{"formula": "hexagonal Sc2HfZn6", "sg": "No. 191", "xc": "PBEsol", "lowest optical phonon at the zone centre (negative if imaginary) [cm⁻¹]": 94.39}
{"formula": "rhombohedral sodium bismuth disulfide (NaBiS2)", "sg": "No. 166", "case": "lattice fixed to that of CuBiS2", "xc": "r2SCAN", "lowest optical phonon at the zone centre (negative if imaginary) [cm⁻¹]": -157.0, "mean electronic relative permittivity": 6.793, "long-wavelength refractive index (mean over directions)": 2.606, "birefringence (extraordinary less ordinary index)": -1.011}